Computed values

compound  symmetry  case  functional  remark  result
indium sulphide  Cc, #9  -  r2SCAN+rVV10  -  nearest neighbours (In–S) 2.40 Å
Cs$_2$BaP$_2$O$_7$  P2$_1$/c, #14  -  hybrid DFT (HSE06)  -  calculated band gap 6.47 eV
Eu$_3$MnO$_6$  R$\bar{3}$, #148  151Eu nuclear gamma resonance (NGR) spectrum  DFT (r2SCAN)  -  isomer shift against EuF3 (Eu) -2.1 mm/s
CuHfZrS4  Imma  -  DFT (r2SCAN)  -  states at the Fermi level per eV per atom of its element (Cu 3d) 0.066; states at the Fermi level per eV per atom of its element (Hf 5d) 0.77; states at the Fermi level per eV per atom of its element (Zr 4d) 1.23; states at the Fermi level per eV per atom of its element (S 3p) 0.091
Cs2SiSe3  C2/m  -  r2SCAN+rVV10  -  electron density of states mass 1.6 m_e; effective density of conduction states at 300 K 5.2e+19 per cm³; distance to the next conduction band 0.58 eV; hole mass 2.9 m_e; hole density of states mass 3.0 m_e; effective density of valence states at 300 K 1.3e+20 per cm³
Ca10(AsO4)6(CO3)  P1  -  DFT (r2SCAN)  -  electrons per atom (filled shells, O 2p) 5.1; band centre from the valence band top (filled shells, O 2p) -2.30 eV
InSb$_2$Se  C2/m, #12  -  HSE06 + SOC  -  mean electron effective mass 0.28 m_e
VP$_2$S$_6$  P1, #1  -  r2SCAN+rVV10  -  elastic constant (C44) 7.7 GPa; elastic constant (C55) 8.3 GPa; elastic constant (C66) 31.4 GPa; elastic constant (C14) -0.2 GPa; elastic constant (C15) 3.2 GPa; elastic constant (C16) 0.0 GPa
Ni$_8$Ge$_2$Si  Immm, #71  -  DFT (r2SCAN)  -  mean Bader charge (Ni) -0.08 e; mean Bader charge (Ge) 0.14 e; mean Bader charge (Si) 0.40 e
Cs$_2$BaCl$_4$  Pbam, #55  -  r2SCAN + SOC  -  valence spin splitting 0.00 meV; valence spin splitting coefficient α 0.00 eV Å; conduction spin splitting 0.00 meV; conduction spin splitting coefficient α 0.00 eV Å
Sr$_2$ZnBiP  P2$_1$/m, #11  -  r2SCAN+rVV10  -  elastic constant (C46) -0.5 GPa
RbAgCaCl$_4$  P2$_1$/m, #11  -  r2SCAN+rVV10  -  electron density of states mass 0.48 m_e; effective density of conduction states at 300 K 8.4e+18 per cm³; distance to the next conduction band 1.43 eV; hole mass 3.1 m_e; hole density of states mass 6.9 m_e; effective density of valence states at 300 K 4.6e+20 per cm³
Cs$_2$TiSb$_2$  Ibam, #72  -  r2SCAN+rVV10  -  quadrupole coupling size (Ti) 19.3 MHz; highest NQR line (Ti) 4.11 MHz; field gradient Vzz (Sb) 14.2 ×10²¹ V/m²; field gradient's asymmetry (Sb) 0.31; quadrupole coupling size (Sb) 187 MHz; highest NQR line (Sb) 55.0 MHz
Ti$_2$TaIr  P4$_2$/mmc, #131  -  DFT (r2SCAN)  -  plasma frequency 3.90 eV; rms Fermi velocity 3.71 ×10⁵ m/s; resistivity times mean free path 12.6 ×10⁻¹⁶ Ω m²; lowest plasma frequency 3.72 eV; highest plasma frequency 3.99 eV; resistivity times mean free path along best axis 12.1 ×10⁻¹⁶ Ω m²
MnGaAlSe4  I-4  -  r2SCAN+rVV10  -  bulk modulus 42 GPa
ZnInGa$_6$  P4/mmm, #123  -  DFT (r2SCAN)  -  quadrupole coupling size (In) 30.6 MHz; highest NQR line (In) 5.09 MHz
CsKRhF6  P312  -  DFT (r2SCAN)  -  energy above hull 54 meV/atom; cohesive energy 3.77 eV/atom; density 3.25 g/cm³
SrGe2Br6  P21/c  -  r2SCAN+rVV10 shifted to the HSE06 gap  -  refractive index at long wavelengths 2.07; electronic permittivity 4.29; refractive index at 589 nm 2.17; birefringence at long wavelengths 0.083; birefringence at 589 nm 0.094; Abbe number 15
La$_2$AgCuO$_2$S$_2$  P$\bar{4}$m2, #115  -  hybrid DFT (HSE06)  -  calculated least direct gap 2.60 eV; calculated band gap with spin-orbit coupling 2.60 eV
Cs$_3$HClF  P2$_1$/m, #11  -  r2SCAN+rVV10  -  hole mass (along b) 6.7 m_e
Mn$_3$Fe  Pmmm, #47  -  DFT (r2SCAN)  -  reflectance (450 nm) 52 %; reflectance (550 nm) 52 %; reflectance (633 nm) 54 %; reflectance (650 nm) 55 %
parageorgbokiite (Cu$_5$O$_2$(SeO$_3$)$_2$Cl$_2$)  -  -  r2SCAN+U  -  calculated band gap 1.76 eV
ZnInGaTe$_2$S$_2$  P1, #1  -  r2SCAN+rVV10  -  electrons per atom (filled shells, S 3p) 4.8; band centre from the valence band top (filled shells, S 3p) -2.91 eV
Ir2HfGa  I4/mmm  -  DFT (r2SCAN)  metallic, and in good metals electrons carry most of the heat  electronic thermal conductivity by Wiedemann Franz at 300 K 73 W/(m K); bulk over shear modulus 2.40; longitudinal sound speed 4.67 km/s; transverse sound speed 2.42 km/s; mean sound speed 2.71 km/s; Debye temperature 322 K; minimum lattice thermal conductivity 0.85 W/(m K)